First-principles data

PBEsol predicts that SiS2 in I-42d (at 6 GPa) has an electron effective mass of 0.37 m_e. MVS predicts that Pb3HgTe4 in #215 has an electron effective mass of 0.23 m_e. mBJ gives Rb2LaReN4 in I-4 (remark: doubtful) an electron effective mass of 1.36 m_e. TASK predicts that ordered Ba3Mo0.5W0.5O6 in #148 has an electron effective mass of 2.11 m_e.